Formula	Space group	Method	Remark	ω_max(Γ) [cm-1]
CdZnO2	#21	GGA-PBEsol	without LO-TO splitting	514
LaSc2In3N6	#156	r²SCAN	without LO-TO splitting	592